DFT results

(110)-oriented half-Heusler MgNiBi surface, non-spin-polarized by r²SCAN => work function 4.21 eV
(10-10)-oriented hexagonal Zr₂GaN surface (P6₃/mmc) by r²SCAN => work function 3.57 eV
(112)-oriented orthorhombic HfCoSi surface (Pnma) by r²SCAN => work function 4.19 eV
VO2 (C2), (100) surface by r²SCAN => work function 5.22 eV [experiment: VO2 (P21/c): work function 4.81 eV]
(10-10)-oriented hexagonal Mn₂Al₅ surface (P6₃/mmc) by r²SCAN => work function 4.33 eV
(10-2)-oriented triclinic Mn₄Al₁₁ surface (P-1) by r²SCAN => work function 4.19 eV
(10-11)-oriented hexagonal BiInO₂ surface (P6₃/mmc) by r2SCAN+rVV10 => work function 4.54 eV
Ti2TaSi2 (P4/mbm), (111) surface by r²SCAN => work function 4.32 eV
(011)-oriented orthorhombic PrPd₂Si surface (Pnma) by r²SCAN => work function 2.55 eV
(10-1)-oriented monoclinic NbAs₂ surface (C2/m) by r²SCAN => work function 5.11 eV
(010)-oriented monoclinic Ni₄Au₂Si₇ surface (C2/m), non-spin-polarized by r²SCAN => work function 4.92 eV
PtAg2 (P-3m1), (01-12) surface by r²SCAN => work function 4.53 eV
(401)-oriented monoclinic Sr₄Ni₃C₅ surface (C2/m), non-spin-polarized by r²SCAN => work function 2.63 eV
(201)-oriented orthorhombic ScNiSn surface (Pnma), non-spin-polarized by r²SCAN => work function 3.89 eV
MoNiP8 (P-31c), (11-20) surface, no spin by r²SCAN => work function 4.84 eV
FeCo5Ga2 (P4/mmm), (111) surface by r²SCAN => work function 4.39 eV
(014)-oriented orthorhombic YTaN₂ surface (Pnma) by r²SCAN => work function 3.48 eV
(10-1)-oriented monoclinic Ti₄Ta₂C₅ surface (C2/m) by r²SCAN => work function 3.76 eV
(10-10)-oriented hexagonal MnAl₅ surface (P-62m) by r²SCAN => work function 4.04 eV
BaIr2In3 (Cmcm), (010) surface by r2SCAN+rVV10 => work function 3.33 eV
(0001)-oriented hexagonal ZrFe₃Ge₂ surface (P6₃/mmc) by r²SCAN => work function 2.63 eV
(110)-oriented orthorhombic ZrTi₂Ni surface (Cmcm), non-spin-polarized by r²SCAN => work function 3.62 eV
(10-1)-oriented monoclinic Ca₂AuSi₂ surface (C2/m) by r²SCAN => work function 2.77 eV
(010)-oriented orthorhombic LaNi surface (Cmcm), non-spin-polarized by r²SCAN => work function 2.32 eV
(100)-oriented tetragonal MnGa₃ surface (P4₂/mnm) by r²SCAN => work function 4.17 eV
(012)-oriented orthorhombic MnPd₂ surface (Pnma) by r²SCAN => work function 4.42 eV
(100)-oriented orthorhombic Co₃Ga₂Ge surface (Cmmm) by r²SCAN => work function 4.68 eV
(310)-oriented CsCl-type TiZn surface by r²SCAN => work function 3.91 eV
(02-21)-oriented rhombohedral Ca₂Al₃Si surface (R-3m) by r²SCAN => work function 3.52 eV
Sr3Au8 (Immm), (114) surface by r²SCAN => work function 3.38 eV
(10-12)-oriented hexagonal Nb₄Fe₃ surface (P6/mmm) by r²SCAN => work function 4.02 eV
Th2NiP2 (P63/mmc), (10-12) surface, no spin by r²SCAN => work function 2.88 eV